Computed values

PET-OMAD-S+D3(BJ) (machine-learned potential) run on monoclinic ordered Zn0.375Hg0.625Se0.5Te0.5 in Cm finished: highest zone-center phonon frequency of the computed cell = 222.9 cm-1, ΔE_mix vs. P3m1 Zn2SeTe and P3m1 Hg2SeTe = 10.28 meV atom⁻¹
SevenNet-l3i5 (machine-learned potential) run on LaPrRh6B4 in P6/mmm finished: highest zone-center phonon frequency of the computed cell = 689.7 cm-1, ΔE_mix vs. P6/mmm PrRh3B2 and P6/mmm LaRh3B2 = 0.152 meV atom⁻¹
PET-MAD-S 1.6 (machine-learned potential) run on tetragonal ordered ScBiTe0.25Se0.75 in I4mm finished: highest zone-center phonon frequency of the computed cell = 245.4 cm-1
PET-OMat-S (machine-learned potential) run on orthorhombic TiNb5CoNi5 in Imm2 finished: highest zone-center phonon frequency of the computed cell = 300.5 cm-1
PET-MAD-S 1.6 (machine-learned potential) run on orthorhombic ordered AgCNTe0.5S0.5 in Pmn21 finished: highest zone-center phonon frequency of the computed cell = 2118 cm-1, ΔE_mix vs. Pnnm AgCNS and Pnnm AgCNTe = 12.71 meV atom⁻¹
MACE-MPA-0+D3(BJ) (machine-learned potential) run on rhombohedral BaPb2Sc4O9 in R-3m finished: highest zone-center phonon frequency of the computed cell = 711.1 cm-1
PET-OMat-S (machine-learned potential) run on Pb6Te3Se2S in Pmm2 finished: highest zone-center phonon frequency of the computed cell = 173.3 cm-1
MACE-MPA-0 (machine-learned potential) run on rhombohedral YMoW3Cu3O12 in R-3 finished: highest zone-center phonon frequency of the computed cell = 532.6 cm-1, ΔE_mix vs. Im-3 YW4Cu3O12 and Im-3 YMo4Cu3O12 = -18.84 meV atom⁻¹
SevenNet-0 (machine-learned potential) run on orthorhombic SrS2O in Aea2 finished: highest zone-center phonon frequency of the computed cell = 783.5 cm-1
PET-OMat-S+D3(BJ) (machine-learned potential) run on monoclinic CdHg6SeTe4S2 in Cm finished: highest zone-center phonon frequency of the computed cell = 255.0 cm-1, ΔE_mix vs. Imm2 CdHg6SeTe6 and Imm2 CdHg6SeS6 = 4.362 meV atom⁻¹
PET-OMat-S (machine-learned potential) run on Cr4BC in Fdd2 finished: highest zone-center phonon frequency of the computed cell = 646.3 cm-1, ΔE_mix vs. Fddd Cr2B and Fddd Cr2C = -9.507 meV atom⁻¹
PET-OMat-S+D3(BJ) (machine-learned potential) run on Cd3ZnSTe2Se in Pm finished: highest zone-center phonon frequency of the computed cell = 248.9 cm-1, ΔE_mix vs. Amm2 Cd3ZnSTe3 and Amm2 Cd3ZnSSe3 = 17.58 meV atom⁻¹
PET-OMat-S (machine-learned potential) run on orthorhombic Fe5Ag4Ni in Pmmm finished: highest zone-center phonon frequency of the computed cell = 243.4 cm-1
EAM (force field) run on tetragonal ordered Ta5Mo0.5W0.5Co4 in I4/mmm finished: highest zone-center phonon frequency of the computed cell = 230.1 cm-1, ΔE_mix vs. P4/mmm Ta5MoCo4 and P4/mmm Ta5WCo4 = 0.056 meV atom⁻¹
PET-OMAD-S (machine-learned potential) run on tetragonal ordered Cu2Si0.25Ge0.75 in I4mm finished: highest zone-center phonon frequency of the computed cell = 307.5 cm-1, ΔE_mix vs. P4/nmm Cu2Ge and P4/nmm Cu2Si = 3.775 meV atom⁻¹
GGA-PBEsol run on monoclinic Rb3RhCl2F4 in C2/m finished: highest zone-center phonon frequency of the computed cell = 497.5 cm-1
GGA-PBEsol run on monoclinic LaBiO2Te in P21/m finished: highest zone-center phonon frequency of the computed cell = 436.6 cm-1
SevenNet-0+D3(BJ) (machine-learned potential) run on hexagonal BaGa2O4 in P6322 finished: highest zone-center phonon frequency of the computed cell = 836.6 cm-1
SevenNet-0 (machine-learned potential) run on monoclinic ordered RbNaCdTe0.5Se1.5 in Pm finished: highest zone-center phonon frequency of the computed cell = 179.5 cm-1, ΔE_mix vs. P2/m RbNaCdTe2 and P2/m RbNaCdSe2 = 2.703 meV atom⁻¹
MACE-MPA-0 (machine-learned potential) run on hexagonal Pb6SeS5 in P-62m finished: highest zone-center phonon frequency of the computed cell = 208.1 cm-1
DFT-LDA run on cubic K2LiHgF6 in Fm-3m finished: highest zone-center phonon frequency of the computed cell = 497.7 cm-1, Poisson's ratio (Voigt–Reuss–Hill average) = 0.333, isotropic aggregate V_P = 4.427 km s⁻¹, speed of sound (shear waves, polycrystal) = 2.214 km s⁻¹, θ_D from the mean sound velocity = 310.8 K
PET-OMAD-S (machine-learned potential) run on monoclinic ordered CsCuCdSe1.5S0.5 in Cm finished: highest zone-center phonon frequency of the computed cell = 370.7 cm-1
SevenNet-l3i5 (machine-learned potential) run on tetragonal ordered Cs0.25K0.75AgF3 in P422 finished: highest zone-center phonon frequency of the computed cell = 393.1 cm-1, ΔE_mix vs. I4/mcm CsAgF3 and I4/mcm KAgF3 = -0.611 meV atom⁻¹
PET-OMAD-S (machine-learned potential) run on monoclinic K4InBrCl4 in Cm finished: highest zone-center phonon frequency of the computed cell = 151.8 cm-1, ΔE_mix vs. I4/m K4InBr5 and I4/m K4InCl5 = 3.554 meV atom⁻¹
PET-OMAD-S (machine-learned potential) run on orthorhombic Lu6PS4 in Cmcm finished: highest zone-center phonon frequency of the computed cell = 324.9 cm-1
PET-OMat-S (machine-learned potential) run on Pt4NiPd3Ge4 in I-42m finished: highest zone-center phonon frequency of the computed cell = 277.4 cm-1
MACE-MPA-0 (machine-learned potential) run on tetragonal ordered ZrNbTa2Si1.5Ge0.5 in I4mm finished: highest zone-center phonon frequency of the computed cell = 374.9 cm-1, ΔE_mix vs. P4mm ZrNbTa2Ge2 and P4mm ZrNbTa2Si2 = -9.745 meV atom⁻¹
PET-MAD-S 1.6 (machine-learned potential) run on InAlPo2 in I4/mcm finished: highest zone-center phonon frequency of the computed cell = 320.8 cm-1
SevenNet-0 (machine-learned potential) run on orthorhombic ordered Ba1.5Sr0.5SnO4 in Amm2 finished: highest zone-center phonon frequency of the computed cell = 682.1 cm-1, ΔE_mix vs. I4/mmm Ba2SnO4 and I4/mmm Sr2SnO4 = 9.211 meV atom⁻¹
PET-MAD-S 1.6 (machine-learned potential) run on Ag4Au5Cu6 in R3 finished: highest zone-center phonon frequency of the computed cell = 215.4 cm-1, ΔE_mix vs. P-3m1 Au3Cu2 and P-3m1 Ag3Cu2 = -17.85 meV atom⁻¹
MACE-MPA-0 (machine-learned potential) run on tetragonal LaSn2O6 in I-42m finished: highest zone-center phonon frequency of the computed cell = 683.4 cm-1
MEAM (force field) run on cubic Co3NiMn4 in Im-3m finished: highest zone-center phonon frequency of the computed cell = 282.0 cm-1, ΔE_mix vs. Pm-3m NiMn and Pm-3m CoMn = 17.72 meV atom⁻¹